Relaxed structures from a DFT study of Sb on P's site at the P core of the 30° Shockley partial in InP (F-43m)

They can include metastable forms and reference structures, such as a clean host or a free molecule. Learned potentials proposed many of the starting structures, and made any amorphous part.

The defect in the dipole's cell (In288P287Sb, charge -2), relaxed in r2SCAN:
576
Lattice="22.3452 -20.4671 0.9988 21.172 20.4671 -0.9253 0 0 16.707" pbc="T T T"
P 13.006 9.791 -0.405
In 27.556 7.221 -0.255
P 27.519 9.773 -0.254
In 15.434 10.63 -0.275
In 29.916 10.646 -0.337
P 17.904 6.391 -0.23
P 25.15 6.374 -0.196
In 20.32 7.23 -0.193
P 20.29 9.786 -0.205
In 22.704 10.634 -0.199
P 15.463 13.192 -0.247
P 22.703 13.189 -0.155
In 17.887 14.041 -0.168
In 25.113 14.047 -0.187
In 25.226 3.821 -0.138
P 17.951 16.598 -0.072
P 25.139 16.599 -0.094
In 20.374 17.467 -0.046
P 13.545 -0.476 0.056
In 27.993 -2.983 0.233
In 13.534 -3.036 0.269
P 30.528 -7.229 0.394
In 11.191 -6.585 0.447
P 32.972 -3.742 0.369
In 32.948 -6.323 0.484
P 11.219 -4.08 0.46
P 8.743 -7.286 0.632
In 6.368 -2.985 0.788
In 35.413 -2.928 0.851
P 6.401 -0.427 0.992
In 4.057 0.448 1.013
P 42.913 -0.441 1.109
In 40.534 0.428 1.173
P 35.612 -0.396 1.282
P 4.402 2.993 1.272
In 6.864 3.808 1.369
P 6.923 6.377 1.449
In 35.925 3.884 1.522
P 35.971 6.433 1.561
In 9.363 7.194 1.627
P 11.945 2.97 1.735
P 33.519 3.125 1.692
In 31.148 7.283 1.704
P 31.136 9.823 1.733
In 11.793 10.669 1.665
Sb 9.984 -0.607 1.785
In 14.345 3.862 1.845
P 14.265 6.415 1.764
P 28.765 6.382 1.829
P 16.662 9.8 1.824
In 26.313 10.62 1.843
P 19.203 2.98 1.945
In 28.828 3.824 1.89
P 21.534 6.379 1.902
In 16.687 7.244 1.85
In 23.943 7.223 1.893
P 23.904 9.776 1.886
In 19.082 10.64 1.883
P 19.092 13.196 1.924
P 26.296 13.166 1.886
In 21.508 14.049 1.943
P 31.259 -0.456 1.978
P 26.43 2.968 1.957
In 21.609 3.825 1.963
P 21.552 16.604 2.037
In 23.966 17.475 2.014
P 17.014 -0.43 2.119
P 24.18 -0.443 2.107
In 19.392 0.429 2.102
In 26.577 0.414 2.07
In 12.476 0.485 2.139
P 19.517 -17.48 2.305
In 21.928 -16.617 2.265
P 22.002 -14.057 2.343
P 19.583 -7.237 2.349
In 21.994 -6.392 2.336
P 21.93 -3.836 2.255
In 17.119 -2.984 2.267
In 24.342 -2.994 2.266
In 33.502 0.659 2.334
In 17.2 -13.192 2.399
In 24.422 -13.21 2.357
P 17.201 -10.638 2.423
P 24.444 -10.649 2.378
In 19.609 -9.792 2.374
In 26.868 -9.814 2.434
P 26.855 -7.252 2.389
In 14.765 -6.418 2.418
P 14.74 -3.867 2.353
P 29.229 -3.841 2.355
In 31.649 -2.953 2.394
In 12.392 -9.863 2.54
P 12.389 -7.332 2.55
In 29.277 -6.399 2.462
In 9.985 -3.289 2.546
P 31.727 -10.691 2.565
P 34.16 -7.22 2.6
In 7.526 -6.455 2.74
In 36.595 -6.401 2.83
P 7.535 -3.921 2.829
P 36.651 -3.841 2.923
In 39.098 -3.01 3.025
P 2.908 -0.433 3.101
In 7.677 0.422 3.117
P 39.353 -0.461 3.248
In 0.54 0.438 3.163
In 36.967 0.371 3.357
P 8.12 2.946 3.458
P 37.093 2.955 3.576
P 10.586 6.3 3.732
In 34.778 7.27 3.668
In 10.607 3.699 3.782
In 32.38 3.987 3.809
P 32.347 6.514 3.799
In 12.998 7.212 3.836
P 13.006 9.79 3.773
In 29.928 10.654 3.837
P 17.907 6.389 3.95
In 27.56 7.235 3.92
P 27.527 9.786 3.923
In 15.431 10.638 3.904
P 15.454 13.202 3.931
P 15.569 2.982 3.963
P 30.037 2.966 3.965
In 17.978 3.832 4.021
In 25.221 3.823 4.038
P 25.156 6.378 3.981
In 20.322 7.23 3.987
P 20.293 9.786 3.972
In 22.707 10.636 3.98
P 22.711 13.191 4.02
In 17.88 14.043 4.016
In 25.122 14.052 3.988
In 30.121 0.387 4.107
P 22.821 2.971 4.063
P 17.938 16.6 4.12
P 25.164 16.603 4.071
In 20.361 17.468 4.139
P 27.733 -0.454 4.196
P 20.586 -0.432 4.205
In 15.816 0.432 4.201
In 22.977 0.418 4.187
P 23.12 -17.472 4.35
In 20.717 -2.985 4.338
P 13.455 -0.44 4.289
In 18.311 -16.627 4.403
In 25.552 -16.617 4.367
P 25.629 -14.056 4.447
In 20.796 -13.208 4.437
P 23.208 -7.243 4.433
In 18.374 -6.388 4.44
P 18.318 -3.835 4.367
P 25.564 -3.848 4.376
In 13.511 -3.001 4.416
In 27.982 -2.996 4.419
P 18.387 -14.064 4.476
In 28.066 -13.236 4.538
P 28.094 -10.664 4.532
P 20.812 -10.647 4.462
In 15.999 -9.793 4.522
In 23.227 -9.802 4.462
P 15.974 -7.243 4.509
In 25.627 -6.405 4.465
P 32.985 -3.733 4.543
P 13.602 -10.658 4.625
In 30.52 -9.806 4.635
P 30.531 -7.229 4.569
In 11.177 -6.484 4.639
In 32.95 -6.317 4.66
P 11.171 -3.96 4.656
P 8.751 -7.274 4.806
In 6.4 -2.967 4.945
In 35.451 -2.973 5.024
In 33.588 0.653 5.132
P 6.512 -0.431 5.199
In 4.155 0.426 5.182
P 42.862 -0.44 5.311
In 40.479 0.427 5.382
P 4.424 2.984 5.443
P 35.829 -0.475 5.49
In 6.896 3.767 5.56
P 6.934 6.35 5.629
In 35.951 3.893 5.681
P 35.98 6.44 5.743
P 9.811 -0.599 5.839
In 9.367 7.188 5.795
In 11.793 10.669 5.841
P 11.89 2.903 5.92
P 33.563 3.103 5.866
P 14.247 6.375 5.939
In 31.144 7.302 5.906
P 31.134 9.84 5.919
In 14.291 3.806 6.021
In 28.818 3.833 6.032
P 28.762 6.391 6.004
In 16.666 7.225 6.024
P 16.656 9.786 5.998
In 26.322 10.638 6.02
P 19.204 2.981 6.127
P 26.422 2.97 6.131
In 21.61 3.826 6.144
P 21.538 6.382 6.08
In 23.948 7.229 6.069
P 23.914 9.783 6.063
In 19.077 10.631 6.058
P 19.095 13.188 6.097
P 26.317 13.188 6.06
In 21.511 14.046 6.115
P 31.467 -0.385 6.182
P 21.565 16.601 6.206
In 23.981 17.474 6.175
P 16.997 -0.428 6.307
P 24.154 -0.446 6.299
In 12.07 0.343 6.318
In 19.379 0.43 6.283
In 26.541 0.416 6.27
In 21.918 -16.617 6.443
P 21.926 -3.838 6.441
In 17.096 -2.982 6.446
In 24.337 -2.996 6.449
P 19.505 -17.481 6.482
P 22 -14.057 6.52
In 24.42 -13.206 6.534
P 19.582 -7.234 6.534
In 21.992 -6.393 6.517
P 14.707 -3.838 6.525
P 29.258 -3.819 6.529
In 17.208 -13.186 6.577
P 17.204 -10.633 6.607
P 24.447 -10.645 6.553
In 19.611 -9.789 6.555
In 26.873 -9.807 6.607
P 26.867 -7.243 6.563
In 14.755 -6.389 6.595
In 29.29 -6.383 6.637
In 31.679 -2.91 6.57
P 31.728 -10.695 6.739
In 12.384 -9.827 6.721
P 12.375 -7.291 6.726
In 9.942 -2.955 6.711
P 34.158 -7.221 6.777
In 7.548 -6.406 6.908
In 36.592 -6.405 7.02
P 7.561 -3.873 7.002
P 36.641 -3.847 7.131
In 39.08 -2.996 7.214
P 2.933 -0.434 7.248
In 0.566 0.438 7.32
In 8.017 0.315 7.359
P 39.296 -0.444 7.471
In 36.909 0.45 7.61
P 8.148 2.907 7.654
P 37.096 3.005 7.765
In 34.767 7.275 7.845
In 10.593 3.729 7.947
P 10.591 6.321 7.909
P 13.009 9.792 7.948
In 32.365 3.905 7.957
P 32.356 6.457 7.965
In 13.003 7.215 8.007
In 29.921 10.675 8.013
P 15.548 2.979 8.138
P 30 3 8.131
P 17.898 6.385 8.124
In 27.558 7.233 8.1
P 20.292 9.785 8.149
P 27.526 9.787 8.1
In 15.436 10.631 8.08
P 15.466 13.193 8.108
In 30.178 0.453 8.21
P 22.822 2.97 8.244
In 17.959 3.827 8.194
In 25.225 3.825 8.219
P 25.153 6.38 8.16
In 20.315 7.227 8.162
In 22.706 10.637 8.154
P 22.713 13.193 8.196
In 17.89 14.041 8.188
In 25.124 14.055 8.159
P 25.16 16.606 8.247
P 27.787 -0.437 8.341
P 17.958 16.598 8.284
In 20.383 17.466 8.31
P 13.355 -0.434 8.421
P 20.557 -0.433 8.395
In 15.727 0.425 8.351
In 22.953 0.417 8.377
P 23.127 -17.471 8.519
In 25.56 -16.618 8.526
P 18.298 -3.831 8.548
P 25.578 -3.842 8.549
In 20.701 -2.986 8.517
In 18.326 -16.618 8.588
P 25.632 -14.056 8.619
In 20.803 -13.206 8.616
P 20.821 -10.646 8.638
In 23.235 -9.8 8.639
P 23.217 -7.242 8.608
In 18.363 -6.385 8.62
In 25.635 -6.399 8.638
In 13.475 -2.98 8.602
In 27.996 -2.982 8.587
P 18.394 -14.058 8.655
In 28.069 -13.233 8.699
P 28.093 -10.662 8.704
In 15.988 -9.785 8.699
P 15.958 -7.232 8.687
P 30.529 -7.232 8.746
P 32.972 -3.744 8.722
P 13.587 -10.642 8.806
In 30.52 -9.809 8.808
In 11.15 -6.411 8.797
In 32.948 -6.324 8.838
P 11.113 -3.883 8.784
P 8.745 -7.256 8.979
In 6.393 -2.967 9.111
In 35.412 -2.93 9.206
P 6.513 -0.419 9.306
In 4.155 0.441 9.328
P 42.921 -0.443 9.484
In 40.541 0.426 9.538
P 35.611 -0.398 9.638
P 4.424 2.994 9.614
In 6.893 3.79 9.704
P 6.932 6.367 9.796
In 35.927 3.881 9.876
P 35.976 6.429 9.913
P 33.521 3.125 10.045
In 9.367 7.196 9.97
In 11.795 10.669 10.018
P 9.791 -0.561 10.139
P 11.884 2.921 10.089
P 14.247 6.38 10.116
In 31.151 7.301 10.057
P 31.133 9.844 10.085
In 14.284 3.813 10.197
In 28.831 3.832 10.242
P 28.769 6.392 10.182
In 16.667 7.224 10.202
In 23.94 7.226 10.247
P 16.658 9.786 10.178
P 23.909 9.781 10.239
In 19.078 10.634 10.235
In 26.318 10.636 10.195
P 26.31 13.186 10.236
P 31.261 -0.457 10.331
P 19.185 2.976 10.301
P 26.434 2.971 10.31
In 21.596 3.82 10.318
P 21.529 6.376 10.256
P 19.097 13.193 10.277
In 21.515 14.05 10.293
In 26.583 0.417 10.423
P 21.573 16.607 10.39
In 23.992 17.479 10.356
P 16.911 -0.424 10.481
P 24.188 -0.443 10.459
In 12.066 0.369 10.494
In 19.314 0.422 10.458
In 21.933 -16.62 10.618
P 21.932 -3.839 10.609
In 17.069 -2.975 10.624
In 24.343 -2.995 10.62
P 19.522 -17.482 10.659
P 22.006 -14.06 10.697
In 24.425 -13.212 10.709
P 24.447 -10.651 10.731
In 19.613 -9.793 10.727
P 26.858 -7.251 10.74
P 19.588 -7.239 10.702
In 21.997 -6.394 10.689
P 14.673 -3.826 10.709
P 29.232 -3.842 10.708
In 31.65 -2.954 10.747
In 33.502 0.66 10.688
In 17.204 -13.191 10.752
P 17.206 -10.638 10.773
In 26.87 -9.812 10.781
In 14.738 -6.377 10.774
In 29.279 -6.401 10.814
P 31.729 -10.689 10.918
In 12.368 -9.778 10.893
P 12.336 -7.227 10.902
In 9.917 -2.949 10.877
P 34.162 -7.22 10.954
In 7.539 -6.415 11.082
In 36.596 -6.401 11.184
P 7.551 -3.882 11.169
P 36.653 -3.841 11.277
In 39.102 -3.012 11.379
P 2.988 -0.427 11.436
In 7.87 0.398 11.412
In 0.599 0.432 11.513
P 39.352 -0.463 11.605
In 36.967 0.369 11.711
P 8.112 2.947 11.821
P 37.096 2.951 11.928
In 34.775 7.279 12.006
In 10.574 3.726 12.106
P 10.585 6.317 12.089
P 32.348 6.518 12.148
P 13.008 9.788 12.127
In 32.382 3.991 12.16
In 13 7.21 12.185
In 29.928 10.667 12.189
P 15.533 2.971 12.317
P 30.039 2.968 12.317
P 17.893 6.376 12.303
P 25.156 6.38 12.332
In 20.31 7.223 12.339
In 27.56 7.242 12.272
P 20.29 9.781 12.325
P 27.527 9.794 12.275
In 15.432 10.636 12.255
In 22.704 10.635 12.331
P 15.457 13.201 12.284
In 25.127 14.054 12.339
P 22.82 2.97 12.412
In 17.952 3.816 12.375
In 25.221 3.824 12.389
P 22.714 13.192 12.374
In 17.884 14.043 12.367
P 25.171 16.61 12.431
P 27.737 -0.454 12.547
P 20.578 -0.437 12.529
In 22.97 0.417 12.527
In 30.124 0.388 12.459
P 17.946 16.6 12.472
In 20.371 17.467 12.486
In 15.664 0.418 12.557
P 23.134 -17.474 12.7
In 25.565 -16.621 12.704
P 25.568 -3.85 12.727
P 18.306 -3.837 12.703
In 20.708 -2.989 12.683
P 13.252 -0.434 12.663
In 18.314 -16.63 12.756
P 18.391 -14.067 12.827
P 25.634 -14.059 12.798
In 20.8 -13.211 12.789
P 20.817 -10.651 12.814
In 23.231 -9.804 12.815
P 15.969 -7.239 12.843
P 23.212 -7.246 12.785
In 18.371 -6.389 12.785
In 25.63 -6.406 12.817
In 13.461 -2.981 12.803
In 27.985 -2.997 12.771
In 28.066 -13.224 12.87
P 28.094 -10.655 12.88
P 13.599 -10.646 12.945
In 15.999 -9.789 12.866
P 30.532 -7.227 12.923
P 32.985 -3.732 12.896
In 30.521 -9.803 12.986
In 11.122 -6.365 12.999
In 32.951 -6.316 13.013
P 11.061 -3.803 13.013
P 8.735 -7.256 13.16
In 6.416 -3.002 13.291
In 35.45 -2.973 13.376
P 6.614 -0.442 13.478
In 4.22 0.436 13.524
In 33.585 0.655 13.485
P 42.881 -0.439 13.647
In 40.492 0.427 13.728
P 35.824 -0.474 13.842
P 4.431 2.992 13.796
In 6.879 3.827 13.884
In 35.951 3.893 14.027
P 6.928 6.391 13.974
P 35.98 6.439 14.08
P 33.563 3.104 14.217
In 9.367 7.201 14.15
In 11.795 10.673 14.193
P 11.85 2.898 14.274
P 14.235 6.362 14.297
In 31.143 7.298 14.256
P 31.132 9.837 14.267
In 14.277 3.793 14.38
In 28.817 3.832 14.383
P 21.535 6.378 14.431
P 28.761 6.389 14.353
In 16.659 7.216 14.378
In 23.945 7.225 14.421
P 16.651 9.779 14.351
P 23.908 9.779 14.416
In 19.073 10.627 14.411
In 26.317 10.628 14.374
P 19.094 13.185 14.45
P 26.302 13.179 14.421
P 31.465 -0.384 14.536
P 19.202 2.977 14.472
P 26.422 2.969 14.481
In 21.609 3.823 14.493
In 21.51 14.045 14.468
In 23.98 17.476 14.533
P 16.999 -0.438 14.593
P 24.155 -0.448 14.638
In 19.381 0.425 14.602
In 26.541 0.415 14.618
P 21.565 16.602 14.56
P 19.511 -17.48 14.834
In 21.925 -16.619 14.792
P 21.927 -3.841 14.783
In 17.096 -2.989 14.786
In 24.338 -2.998 14.797
In 12.104 0.39 14.822
P 22.003 -14.059 14.873
In 17.209 -13.188 14.924
In 24.422 -13.207 14.884
P 17.205 -10.636 14.948
P 24.448 -10.646 14.907
In 19.612 -9.792 14.903
P 19.583 -7.238 14.877
P 26.867 -7.242 14.918
In 14.758 -6.408 14.938
In 21.993 -6.395 14.865
P 14.708 -3.857 14.862
P 29.258 -3.819 14.883
In 31.679 -2.909 14.924
In 12.384 -9.84 15.041
In 26.872 -9.805 14.959
P 12.372 -7.302 15.018
In 29.29 -6.383 14.991
P 31.729 -10.686 15.095
P 34.159 -7.218 15.13
In 9.933 -3.117 15.223
In 7.534 -6.439 15.274
In 36.594 -6.403 15.371
P 7.524 -3.899 15.381
P 36.641 -3.846 15.482
In 39.08 -2.994 15.563
P 2.956 -0.429 15.576
In 0.577 0.436 15.656
In 7.651 0.436 15.658
P 39.295 -0.441 15.812
P 9.942 -0.63 15.906
In 36.908 0.454 15.958
P 8.094 2.96 15.992
P 37.094 3.009 16.115
In 34.769 7.259 16.185
In 10.58 3.725 16.31
In 32.363 3.9 16.309
P 10.58 6.315 16.268
P 32.355 6.451 16.315
In 12.998 7.214 16.363
P 15.57 2.978 16.489
P 29.997 2.997 16.483
In 17.978 3.835 16.544
In 30.173 0.45 16.564
P 22.824 2.968 16.592
P 20.57 -0.435 16.718
P 27.781 -0.438 16.694
In 15.88 0.434 16.692
In 22.963 0.415 16.717
P 23.126 -17.473 16.873
In 18.326 -16.617 16.939
In 25.555 -16.618 16.883
P 18.311 -3.839 16.882
P 25.575 -3.842 16.901
In 20.711 -2.987 16.86
P 18.392 -14.056 17.006
P 25.63 -14.056 16.972
In 20.801 -13.205 16.967
P 20.817 -10.645 16.991
In 15.992 -9.802 17.044
In 23.232 -9.799 16.992
P 15.968 -7.25 17.024
P 23.214 -7.241 16.961
In 18.369 -6.393 16.964
In 25.633 -6.4 16.993
In 28.061 -13.222 17.056
P 13.59 -10.661 17.129
P 28.091 -10.654 17.06
In 30.519 -9.805 17.165
